Task: estimate the DFT-LDA result for antipolar orthorhombic (Pbca) Hf0.5Zr0.5O2 with La on 6.25% of the cation sites and compensating vacancies on 1.56% of the O sites (clamped to the polar phase's (111) plane at +1% biaxial strain, in its own lowest orientation, one quasi-random Hf15Zr15La2O63 cell) (remark: not checked against measurements).
Answer: energy referenced to the polar Pca21 film -10.6 meV per formula unit

Task: estimate the ωB97M-V//ωB97X-D3(BJ) result for the TaCl₃⁻ + F dissociation channel of electron attachment to an isolated TaFCl₃ molecule (remark: not checked against measurements; a ground state's spin is unsure).
Answer: thermodynamic threshold energy at 0 K 4.53 eV

Task: estimate the RPBE ΔSCF on r²SCAN+rVV10 geometries result for a Cl atom (bonded to Al and 2 Ni of the surface) of reacted Si2Cl6 (split into Cl5Si2 (on Ni) and Cl (on Al and Ni)) on clean NiAl(110) slab (at a coverage of 1.08/nm²) (remark: not checked against measurements; other products may be lower).
Answer: ΔBE(Cl 2p3/2) vs. Cl bonded to Si in Si₂Cl₆(g) (adsorbate-free surface work function Φ added) -2.77 eV

Q: What does transition-state theory on CCSD(T)//PBE0-D3(BJ) give for the gas-phase reaction MgCp2 + H2O → MgCp(OH) + CpH (remark: not checked against measurements; the saddle lies below the separated products; the barrier from the reactants' complex may be much higher)?
A: The log10 of the rate per molecule in s⁻¹ at a co-reactant partial pressure of 100 Pa and 200 °C is 0.1, the log10 of the rate per molecule in s⁻¹ at a co-reactant partial pressure of 100 Pa and 300 °C is 0.7 and the log10 of the rate per molecule in s⁻¹ at a co-reactant partial pressure of 100 Pa and 400 °C is 1.1.

Q: What does ωB97M-V/C-PCM//B3LYP-D4 with no outer waters and a literature proton hydration energy give for the aqueous hydrolysis step [TiO(OH)₃]⁻ + H₂O → [TiO(OH)₄]²⁻ + H⁺ (remark: the same calculation in ωB97M-V/SMD missed its lab check)?
A: The pK_a at 25 °C is 23.1.

Task: estimate the LAK on r²SCAN geometries result for a Ga atom (bonded to 5 O; 3.41 Å from the defect) at an O vacancy (charge 0; the missing O was bonded to 2 In and 2 Ga; nearest metals Ga at 1.5 Å, Ga at 1.7 Å, In at 2.3 Å, In at 2.4 Å and Ga at 3.4 Å) in amorphous oxide with a metal composition of In:Ga:Zn = 4:1:1 (remark: such values missed their lab check; a learned potential made the glass; the structure isn't a minimum in HSE06).
Answer: nuclear quadrupole coupling constant C_Q of ⁷¹Ga 25.0 MHz

Q: What does r²SCAN+rVV10 give for lanthanum and tantalum co-doped Hf₀.₅Zr₀.₅O₂, monoclinic P21/c polymorph, 3.12% and 3.12% of cation sites respectively (0 GPa, Hf₁₅Zr₁₅LaTaO₆₄ quasirandom supercell, single configuration) (remark: not checked against measurements)?
A: The bulk modulus (Voigt–Reuss–Hill average) is 168 GPa and the shear modulus G (VRH) is 96 GPa.

Q: What does DD-PBE0 on HSE06 geometries give for a nearest-neighbor C_Si–V_N pair in β-trisilicon tetranitride (charge -2, spin 1/2, on the N site with 3 Si at a mean 1.74 Å, about C1 symmetry, nucleus: N with 1 C at 1.45 Å and 2 Si at 1.72 to 1.75 Å, 1.45 Å from the atom with the most spin)?
A: The isotropic hyperfine parameter A_iso of ¹⁴N is 0.59 MHz, the ¹⁴N anisotropic hyperfine constant b (A∥ = a + 2b) is 1.44 MHz, the ¹⁴N nuclear quadrupole coupling constant is -3.46 MHz and the net unpaired spin inside the atomic Voronoi polyhedron is 0.035 electrons.

Q: What does rev-vdW-DF2 give for the reaction Mo((CH3)3CN)2Cl2(g) + 1/2 O2(g) → Mo(s) + 2 CH3C(CH3)NH(g) + 1/2 C2H4(g) + CO(g) + 2 HCl(g) (remark: this method missed its lab check, putting depositions too far uphill)?
A: The ΔEel for the reaction is 2.42 eV, the Gibbs reaction energy at 200 °C, all gases at 1 bar each is -0.95 eV, the Gibbs reaction energy at 300 °C, all gases at 1 bar each is -1.57 eV and the Gibbs reaction energy at 400 °C, all gases at 1 bar each is -2.19 eV.

Q: What does HSE06 ΔSCF on r²SCAN+rVV10 geometries give for an O atom (bonded to C and Sn; accepting an H bond from O; one of 4 alike) of intact adsorbed Sn(OMe)4 on hydroxylated α-Al2O3(0001), with 15.3 bridging OH per nm² (coverage 0.73 per nm²) (remark: not checked against measurements)?
A: The core-level O 1s binding-energy shift (relative to O bonded to C and Sn in gaseous Sn(OMe)4) is -1.73 eV.

Task: estimate the r²SCAN+rVV10 on rescaled r²SCAN geometries result for the V_N–O complex in tantalum(III) nitride (TaN) [#187] (O adjacent to 6 Ta and 8 N, including the cost of creating the vacancy, H₂O as O source with H₂ as by-product, elemental reservoir for the removed N) (remark: not checked against measurements).
Answer: solution energy without ZPE correction 1.81 eV and heat of solution with the ZPE correction calculated in r2SCAN 1.59 eV

Q: What does r²SCAN+rVV10//rev-vdW-DF2 give for breakdown of CHC(O)CCHCHC already adsorbed on rhodium (211) into CCHCHCCO* and CH* (remark: not checked against measurements; the slab's lower magnetic state isn't used)?
A: The ΔE_rxn (species adsorbed separately) is -0.19 eV.